Calculated properties

Calculations on GaAlO3 (space group Pnma) with r²SCAN yield a hole mass (harmonic mean over directions) of 1.834 m_e. Calculations on ZnCd5Se6 (space group R3) with GGA-PBE yield a hole mass (harmonic mean over directions) of 0.185 m_e. With GGA-PBE, we obtain for PdK2Cl6 (space group Fm-3m) (remark: doubtful) a hole mass (harmonic mean over directions) of 1.636 m_e. With SCAN, we obtain for ordered Sn0.5Ge0.5S (space group P21/m) (with the lattice vectors of SnGeSe2) a hole mass (harmonic mean over directions) of 0.508 m_e.